First-principles data

bare monoclinic HfO2(-111), surface Hf atom (bonded to 6 O, and to O of the adsorbate; 1.3 Å below the adsorbate-free surface's top heavy atom) beside intact adsorbed H2O2, coverage 0.76 per nm² | r2SCAN+rVV10 (remark: at best metastable, as a reacted form is lower) | minimum bond distance r_min(Hf–O): 2.08 angstrom | largest bonded Hf–O distance: 2.19 angstrom | length of the Hf-O bond to the adsorbed species: 2.22 angstrom